L12 InLa3(111) surface, 14.7 Å thick film / r2SCAN / surface energy per unit area 0.8 J/m²